{"compound": "AlBe2Ni", "space_group": "#225", "method": "DFT (PBE)", "E_form [eV/atom]": -0.2}